Calculations on an O atom (bonded to 1 In, 1 Ga and 2 Zn; 2.67 Å from the defect) at interstitial H (charge -1; as H on metal; nearest metals In at 1.8 Å, Zn at 1.9 Å, Zn at 2.1 Å, Zn at 2.3 Å and In at 3.2 Å) in a-InGaZnO₄ model prepared by cooling at 3 K/ps with HSE06 on r²SCAN geometries (remark: such values missed their lab check; a learned potential made the glass; usually not the lowest form at this charge; includes a lasting rearrangement of the glass) yield a C_Q(¹⁷O) of 1.79 MHz.
Calculations on an O atom (in C5H7O2, which has no bond to the surface; bonded to C; accepting 3 H bonds from N; one of 2 alike) of reacted acetylacetone (enol) (split into C5H7O2 (with no bond to the surface) and H (on N)) on (0001) surface of β-Si₃N₄ with NH₂ and NH coverages of 6.0 and 6.0 nm⁻² (coverage 0.67 per nm²) with r²SCAN ΔSCF on r²SCAN+rVV10 geometries (remark: not checked against measurements; other products may be lower) yield an O 1s BE shift (ref. C-bonded O in Hacac gas) of -2.60 eV, an initial-state part of the O 1s shift (relative to O bonded to C in gaseous Hacac) of -1.42 eV and a final-state (screening) part of the O 1s shift (relative to O bonded to C in gaseous Hacac) of -1.18 eV.
With r²SCAN+rVV10, we obtain for a surface Mo atom (bonded to 10 Mo, and to C of the adsorbate; 0.1 Å above the adsorbate-free surface's top heavy atom) beside reacted COS (split into CO (on Mo) and S (on Mo)) on bare (110)-oriented molybdenum surface (coverage 0.89 per nm²) (remark: other products may be lower) a shortest Mo–Mo bond of 2.69 angstrom, a maximum Mo–Mo bond length of 3.17 angstrom and a d(Mo–C_ads) of 1.99 angstrom.
Calculations on the reaction AlH3* → AlH2* + H* on Ru(0001) with RPBE//rev-vdW-DF2 (remark: this method puts whole depositions too far uphill) yield a reaction energy relative to isolated adsorbed species, without coadsorbate interactions of 0.00 eV.
Calculations on the etch step (*Si)(*SiH)2SiBr + HF(g) → (*Si)(*SiH)SiBrF + *SiH2 (HF breaking the Si-Si chain bond) on hydrogen-terminated silicon (110) with one Si-H bond per top-layer atom (1.25 nm² cell) with r²SCAN+rVV10 yield a change in surface-normal dipole per cell at the TS vs. the pre-reaction surface (outward positive) of -0.12 e Å, a transition-state Hirshfeld charge of the reacting fluorine atom of -0.20 e, a transition-state Hirshfeld charge of the reacting hydrogen atom of 0.02 e and a μ⊥(products adsorbed) − μ⊥(initial surface) per cell, positive toward the vacuum of -0.09 e Å.
Calculations on the C11b WSi₂(110)/TiN(111)/C11b WSi₂(110) junction with 7 atomic layers of Ti-terminated rock-salt TiN (listed from the bottom up, matched at 3:7:3 surface cells, strained by up to 1%, each crystal's close-packed rows turned from the last one's by 19° then 19°) with RPBE (remark: the same calculation in r2SCAN missed its lab check; an idealized interface) yield an adhesion work between TiN and the top WSi₂ of 3.98 J/m^2.
Calculations on tetrakis(dimethylamido)molybdenum adsorbed on a full inhibitor layer of acetic acid (bound by AcOH → C2H3O2* + ½ H2; 7.4 per nm²), less one molecule per cell, on bare W(110) (1.48 nm² cell) with r²SCAN+rVV10 yield a smallest adsorbate–inhibitor H–H separation of 2.34 angstrom, a precursor Mo height above the top non-hydrogen atom of the undisturbed layer of 4.7 angstrom and a total Bader charge of the adsorbed molecule of 0.02 e.
With transition-state theory on optB88-vdW//r²SCAN+rVV10, we obtain for the reaction O-H* + GaMe3 → O-GaMe2* + CH4 (GaMe3 = trimethylgallium) at a full inhibitor layer of aniline (bound by aniline + OH* → C6H6N* + H2O; 4.5 per nm²), less one molecule per cell, on amorphous Al2O3 with 7.2 OH per nm² (1.11 nm² cell, gas at 10 Pa) (remark: not checked against measurements; a higher saddle may lie on the way; one patch of a glass that a learned potential made; the slab has a lower form; with estimated vibrations) a common logarithm of the net per-site reaction rate in s⁻¹ at 150 °C, competition from other reactions ignored of -7.3, a common logarithm of the net per-site reaction rate in s⁻¹ at 250 °C, competition from other reactions ignored of -6.5 and a common logarithm of the net per-site reaction rate in s⁻¹ at 350 °C, competition from other reactions ignored of -6.0.
Calculations on the Zr_Si–Naᵢ complex in α-quartz SiO₂ (P3₂21, trigonal) (charge +1, atom: Zr with 4 O at 1.92 to 1.98 Å, part of the defect) with r²SCAN ΔSCF (remark: such values missed their lab check, which had only other elements) yield a Zr 3d core-level binding energy shift relative to substitutional Zr on the Si site in charge state 0 of 1.13 eV, an initial-state Zr 3d binding-energy shift with respect to the Zr_Si defect with charge 0 of 1.17 eV and a final-state relaxation contribution to the Zr 3d BE shift (reference: Zr on the Si sublattice at charge 0) of -0.04 eV.
With HSE06 ΔSCF, we obtain for an O atom (bonded to 2 Ge at 1.74 to 1.75 Å with an angle of 129°; 4.6 Å into the amorphous GeO2 from the interface) in a stack of GeO₂/Ge(111) stack (remark: atoms' shifts narrowly missed their lab check; one small model of the interface) an O 1s binding energy shift relative to the average inside the amorphous GeO₂ of 0.01 eV.
Calculations on chlorine transfer from adsorbed Al(CH₃CH(CH₂)CH₃)Cl to the Al/Sc-terminated Al₃Sc(111) surface leaving adsorbed Al(CH₃CH(CH₂)CH₃) with harmonic transition-state theory on RPBE//rev-vdW-DF2 yield a lg(k_fwd/s⁻¹) at 200 °C of 10.8, a lg(k_fwd/s⁻¹) at 300 °C of 11.2, a lg(k_fwd/s⁻¹) at 400 °C of 11.4 and a log10 of the reverse rate constant in s⁻¹ at 300 °C, per site at unit coverages of 11.3.
Calculations on Hf(NMe2)4 adsorbed on amorphous HfO2 with 6.7 F per nm² (coverage 0.84 per nm², intact) with HSE06-D3//r²SCAN+rVV10 (remark: not checked against measurements; one small patch, and a learned potential made the glass; the surface is metastable, as it has a lower form) yield an E_slab+ads − E_slab − E_ads,free of -2.92 eV.
With DFT-PBEsol, we obtain for the Ru solute atom at the (111) surface of Cu (Fm3̄m, cubic) (unreconstructed, with the B step (close-packed, with a triangular microfacet), on the vicinal (332) surface with terraces 11.7 Å wide, one Ru per 7.6 Å of step, with Ru in place of a step-edge Cu atom) a height relative to the unrelaxed step edge of -0.10 angstrom, a lateral distance from the unrelaxed step edge (positive towards the lower terrace) of -0.09 angstrom and a shortest Ru-Cu interatomic distance of 2.44 angstrom.
Calculations on dissociation of adsorbed CH₃CH₂CH₂ into CH₃CHCH₂* and H* on Al-terminated Al₃Ti(110) with rev-vdW-DF2 yield a breaking C-H bond distance at the TS of 1.68 angstrom, a rigid-slab imaginary frequency at the first-order saddle point, given as a positive number of 733 cm-1, a net QTAIM charge on the adsorbate in the transition state of -0.82 e and a zero-point energy contribution to the forward activation barrier of -0.19 eV.
Calculations on an O atom (neighbours In at 2.11 Å (which has 5 O), Ga at 2.12 Å (5 O), Zn at 2.18 Å (5 O), In at 2.24 Å (3 O); 2.36 Å from the defect) at an O vacancy holding one H (charge -1; as H on metal; the missing O was bonded to 2 In, 1 Ga and 1 Zn; nearest metals In at 2.0 Å, In at 2.2 Å, Ga at 2.2 Å, Zn at 2.3 Å and Ga at 3.5 Å) in amorphous 1:3:2 indium-gallium-zinc oxide with LAK ΔSCF on r²SCAN geometries (remark: not checked against measurements; a learned potential made the glass; metals trap two of the electrons, and in HSE06 such forms are almost never as stable as charge +1; without the cell's charged background, about 0.2 eV higher per unit of positive charge) yield an O 1s XPS binding energy shift vs. the mean over O atoms in the defect-free film of -1.11 eV.
With HSE06 on r²SCAN geometries, we obtain for an O atom (bonded to 1 In and 2 Ga; 3.05 Å from the defect) at an O vacancy holding one H (charge -1; as H on metal; the missing O was bonded to 3 In and 1 Ga; nearest metals Ga at 2.0 Å, In at 2.3 Å, In at 2.3 Å, In at 2.8 Å and Zn at 3.5 Å) in amorphous 3:2:1 indium-gallium-zinc oxide (remark: such values missed their lab check; a learned potential made the glass; it may ionize in a larger cell; metals trap two of the electrons, and in HSE06 such forms are almost never as stable as charge +1; includes a lasting rearrangement of the glass) a C_Q(¹⁷O) of 6.00 MHz.